DFT results

Zn3Al2Zr3N8 (Cm), C substituting for N (site 5 of 6), 1 in 16 / DFT-PBEsol (remark: doubtful) / substitution energy: 3.66 eV
CdNa<sub>2</sub>S<sub>4</sub>Si (I-42m) / DFT-r2SCAN / energy of formation: -1.06 eV per atom
Fe<sub>6</sub>GeMn (P-6m2), O<sub>i</sub><sup>0</sup> defect, 24 atoms per supercell / PBEsol+DMFT / largest lasting moment of a d shell in the paramagnet: 3.124 μB / largest instantaneous moment of a d shell: 3.414 μB
PbMn2Cl6 (P-31m), (11-20) surface, 12.9 Å film / DFT-r2SCAN / calculated band gap: 2.83 eV
IrB2 (Pmmn), (100) surface, 7.8 Å film / DFT-PBEsol / surface energy: 2.14 J/m²
AuMn<sub>2</sub>Zr<sub>3</sub> (110) surface (P4/mmm), t<sub>film</sub> = 4.5 Å / DFT-r2SCAN / work function: 3.36 eV
B<sub>2</sub>BaO<sub>6</sub>Sc (R-3), V<sub>Ba</sub><sup>0</sup> defect, relative to the pure elements, supercell of 40 atoms / DFT-HSE06 (remark: doubtful: it includes the strain energy of another functional's geometry) / defect formation energy: 11.82 eV
Zr5Co2Ga (I4/mcm), Zn substituting for Ga, 1 in 4 / DFT-HSE06 / substitution energy: 1.05 eV